Y<sub>4</sub>PoTe<sub>3</sub> in Pm-3m was studied in PET-MAD-S 1.6 (machine-learned potential) (remark: doubtful: the cell and its end members may not have kept one structure), where its alloy formation enthalpy from the Fm-3m parent compounds YPo and YTe equals 9.364 meV/atom.

Y2PoTe in P4/mmm was studied in PET-MAD-S 1.6 (machine-learned potential), where its alloy formation enthalpy from the Fm-3m parent compounds YPo and YTe equals 12.41 meV/atom.